Simulation summary

* Cu2CdSiSe2Te2 (space group Fmm2): HSE calculated VBM–CBM gap 1.19 eV